Calculated properties

Compound & Case & Functional & Remark & Harmonic vibrational frequency of the guest's highest mode with the glass atoms frozen [cm-1] & 2nd highest harmonic vibrational wavenumber of the guest in the rigid glass [cm-1] & Harmonic wavenumber ν̃ of the 3rd highest guest mode in a rigid glass matrix [cm-1] & 4th largest harmonic wavenumber of the guest species with the host immobilized [cm-1] & 5th largest harmonic wavenumber of the guest species with the host immobilized [cm-1] & 6th largest harmonic wavenumber of the guest species with the host immobilized [cm-1] \\
\hline
SnO₂ (amorphous) & one H2 molecule, lowest-energy interstitial site of one cell, centre 2.42 Å from the nearest pristine host atom, shortest contact with the host H···O 2.08 Å, static configuration & r²SCAN+rVV10 & a learned potential made the glass; for the intact gas, which may also react with the glass & 4220 & 640 & 570 & 390 & 320 & 230 \\